We ran HSE06 on YMnTiO4F (Pnma) and found that its calculated least direct gap is 3.97 eV, its density is 4.23 g/cm³ and its energy above competing phases is 63 meV/atom. When Co2TaSi (Fm-3m) is calculated with r2SCAN, the density is 10.87 g/cm³, the energy above competing phases is 154 meV/atom, the cohesive energy is 5.85 eV/atom and the states at Fermi level is 0.25 per eV per atom. We ran r2SCAN+rVV10 on WB4 (R-3m) and found that its density is 9.15 g/cm³, its energy above competing phases is 54 meV/atom, its cohesive energy is 6.91 eV/atom and its states at Fermi level is 0.12 per eV per atom. In experiments on WB4 (P63/mmc), the density is 10.158 g/cm³. When a (0001)-oriented surface of Zr5Pb3O (P6_3/mcm) is calculated with PBEsol, the work function is 3.4 eV. When the point defect H_i in Ta3Si (P4_2/n) is calculated with r2SCAN, the binding energy of one added H atom is 0.41 eV, the volume that one added H atom takes up is 2.2 Å³ and the change of the cell's net moment with one H atom added is 0.00 μB. We ran r2SCAN on Sc4Ti20N13 (C2/m) and found that its formation energy is -1.5 eV/atom. When ZnAl2SiN4 (Pc) is calculated with r2SCAN, the shear modulus is 128 GPa and the Young's modulus is 319 GPa. We ran r2SCAN on La4Ni3Ir (R-3m) and found that its net magnetic moment is 0.0 μB/atom. We ran HSE06 on orthorhombic lanthanum rhodate and found that its calculated least direct gap is 2.13 eV and its calculated band gap with spin-orbit coupling is 2.11 eV. Measurements on LaRhO3 (Pnma) find a band gap of 1.35 eV and a band gap of 1.6 eV. We ran HSE06 on Zn8Ga4TaSb3N16 (P1) and found that its calculated band gap is 2.3 eV. When CsBa4Sn4 (Pmmn) is calculated with r2SCAN+rVV10, the bulk modulus is 11 GPa. When K3CaHP2O8 (C2/m) is calculated with HSE06, the calculated least direct gap is 6.91 eV. When Ca4MgO5 (R-3m) is calculated with r2SCAN, the density is 3.43 g/cm³, the energy above competing phases is 58 meV/atom and the cohesive energy is 5.54 eV/atom. When a (114)-oriented surface of KMnSe2 (I-4m2) is calculated with r2SCAN, the surface energy is 0.3 J/m2. When CuMnP2S6 (C2) is calculated with r2SCAN+rVV10, the bulk modulus is 33 GPa. We ran HSE06 on Cu2HgSiSe3S (Cm) and found that its calculated least direct gap is 1.11 eV and its calculated band gap with spin-orbit coupling is 1.07 eV. When a (312)-oriented surface of Nb2B (I4/mcm) is calculated with r2SCAN, the work function is 3.8 eV. When Zr4MnBi2 (I4/mcm) is calculated with r2SCAN, the net magnetic moment is 0.0 μB/atom. We ran r2SCAN on a dilute O solute in Ti2W3N6 (P63/mcm) and found that its heat of solution of O on N's site is -1.96 eV, its heat of solution of O on N's site at saturation is 1.59 eV and its change of volume by one atom of O on N's site is 0.5 Å³. We ran r2SCAN on KZnH3 (P2_12_12_1) and found that its formation energy is -0.2 eV/atom. When Rb2TlBO3 (P213) is calculated with r2SCAN, the formation energy is -1.8 eV/atom. When a (010)-oriented surface of Cu2GeTeSe2 (Imm2) is calculated with r2SCAN, the work function is 4.5 eV. We ran r2SCAN on ThCr2Si2-type LaCo2P2 and found that its bulk modulus is 123 GPa. When CoNiAl2 (Fm-3m) is calculated with r2SCAN, the bulk modulus is 173 GPa.